According to DFT (r2SCAN), LaMgSn in P63/mmc has an absorptive part of the interband relative permittivity at 3 eV of 16 and an absorptive part of the interband relative permittivity at 5 eV of 8.5.
At the DFT (r2SCAN) level, CaAgZnIn in F-43m shows an absorptive part of the interband relative permittivity at 0.5 eV of 25, an absorptive part of the interband relative permittivity at 0.75 eV of 26, an absorptive part of the interband relative permittivity at 1 eV of 27, an absorptive part of the interband relative permittivity at 1.25 eV of 38, an absorptive part of the interband relative permittivity at 1.5 eV of 45 and an absorptive part of the interband relative permittivity at 2 eV of 14.
At the DFT (r2SCAN) level, RbAu₄In₂ in I4/mcm shows an absorptive part of the interband relative permittivity at 0.5 eV of 103, an absorptive part of the interband relative permittivity at 0.75 eV of 41, an absorptive part of the interband relative permittivity at 1 eV of 20, an absorptive part of the interband relative permittivity at 1.25 eV of 13, an absorptive part of the interband relative permittivity at 1.5 eV of 11 and an absorptive part of the interband relative permittivity at 2 eV of 12.
According to DFT (r2SCAN), SrCaCuSi3 in Fmmm has an absorptive part of the interband relative permittivity at 0.5 eV of 15, an absorptive part of the interband relative permittivity at 0.75 eV of 20, an absorptive part of the interband relative permittivity at 1 eV of 13, an absorptive part of the interband relative permittivity at 1.25 eV of 8.9, an absorptive part of the interband relative permittivity at 1.5 eV of 9.1 and an absorptive part of the interband relative permittivity at 2 eV of 12.
At the DFT (r2SCAN) level, Sc₄GaC₂Bi in P-6m2 shows an absorptive part of the interband relative permittivity at 0.5 eV of 6.9, an absorptive part of the interband relative permittivity at 0.75 eV of 30, an absorptive part of the interband relative permittivity at 1 eV of 24, an absorptive part of the interband relative permittivity at 1.25 eV of 21, an absorptive part of the interband relative permittivity at 1.5 eV of 14 and an absorptive part of the interband relative permittivity at 2 eV of 15.
At the DFT (r2SCAN) level, AuBi in Cmcm shows an absorptive part of the interband relative permittivity at 0.5 eV of 61, an absorptive part of the interband relative permittivity at 0.75 eV of 44, an absorptive part of the interband relative permittivity at 1 eV of 29, an absorptive part of the interband relative permittivity at 1.25 eV of 24, an absorptive part of the interband relative permittivity at 1.5 eV of 28 and an absorptive part of the interband relative permittivity at 2 eV of 21.
According to r²SCAN+rVV10, NbSe3 in Cmcm has an absorptive part of the interband relative permittivity at 0.5 eV of 17, an absorptive part of the interband relative permittivity at 0.75 eV of 9.3, an absorptive part of the interband relative permittivity at 1 eV of 9.4, an absorptive part of the interband relative permittivity at 1.25 eV of 6.7, an absorptive part of the interband relative permittivity at 1.5 eV of 6.9 and an absorptive part of the interband relative permittivity at 2 eV of 5.0.
At the DFT (r2SCAN) level, La2Pd3Zn4Sn in P-4m2 shows an absorptive part of the interband relative permittivity at 3 eV of 9.4 and an absorptive part of the interband relative permittivity at 5 eV of 5.8.
At the DFT (r2SCAN) level, BaRhInSn in R3m shows an absorptive part of the interband relative permittivity at 3 eV of 7.9 and an absorptive part of the interband relative permittivity at 5 eV of 6.4.
At the DFT (r2SCAN) level, BaMgZn in P2₁/c shows an absorptive part of the interband relative permittivity at 0.5 eV of 92, an absorptive part of the interband relative permittivity at 0.75 eV of 57, an absorptive part of the interband relative permittivity at 1 eV of 41, an absorptive part of the interband relative permittivity at 1.25 eV of 27, an absorptive part of the interband relative permittivity at 1.5 eV of 20 and an absorptive part of the interband relative permittivity at 2 eV of 11.
According to DFT (r2SCAN), Rh₂IrSe₆ in C2/m has an absorptive part of the interband relative permittivity at 3 eV of 20 and an absorptive part of the interband relative permittivity at 5 eV of 7.0.
According to DFT (r2SCAN), NiCu₄Sn in Pmmn has an absorptive part of the interband relative permittivity at 0.5 eV of 79, an absorptive part of the interband relative permittivity at 0.75 eV of 35, an absorptive part of the interband relative permittivity at 1 eV of 21, an absorptive part of the interband relative permittivity at 1.25 eV of 17, an absorptive part of the interband relative permittivity at 1.5 eV of 17 and an absorptive part of the interband relative permittivity at 2 eV of 16.
At the DFT (r2SCAN) level, CaCo₂SiP in I4mm shows an absorptive part of the interband relative permittivity at 3 eV of 12 and an absorptive part of the interband relative permittivity at 5 eV of 7.1.
At the DFT (r2SCAN) level, Pt₈InGa₂ in C2/m shows an absorptive part of the interband relative permittivity at 3 eV of 12 and an absorptive part of the interband relative permittivity at 5 eV of 6.8.
At the DFT (r2SCAN) level, Sr₂CuAg₄Al₅ in Amm2 shows an absorptive part of the interband relative permittivity at 3 eV of 13 and an absorptive part of the interband relative permittivity at 5 eV of 4.3.
According to DFT (r2SCAN), MgHf₂Zn₃ in P4/mmm has an absorptive part of the interband relative permittivity at 0.5 eV of 59, an absorptive part of the interband relative permittivity at 0.75 eV of 50, an absorptive part of the interband relative permittivity at 1 eV of 30, an absorptive part of the interband relative permittivity at 1.25 eV of 26, an absorptive part of the interband relative permittivity at 1.5 eV of 22 and an absorptive part of the interband relative permittivity at 2 eV of 17.